First-principles data

The (151) surface of Ca2Pt8P in Amm2 was studied in the study of adsorption in HSE06 (starting from r2SCAN's structures) (remark: on one of two sides that nearly tie), where its E_ads of OH (HSE06) equals -0.32 eV.

LiSrSb in Pnma was studied in HSE06+D3, where its calculated Eg equals 1.1 eV.

Ge6Hf5Sc5 in Amm2 (face: (2 1 1)) was studied in r²SCAN (remark: 37% if the elements aren't told apart), where its Wulff area ratio A_{hkl}/A_total for the dominant form equals 28 %.

Sc2SiTe in I4_1/amd was studied in r²SCAN, where its total magnetic moment per atom equals 0.0 μ_B/atom.

Within r²SCAN, P12Ru19Sc5 in P-62m is found to have a volume of 14 Å3/atom.

Ti3GaN in Cmcm was studied in HSE, where its calculated Eg equals 0.0 eV.

Within r²SCAN, a (100)-oriented surface of MgO4Ru in I4_1md is found to have a work function φ of 6.4 eV.

Within r²SCAN, CoIr2Te6 in C2/m is found to have a shear modulus of 21 GPa and an E of 55 GPa.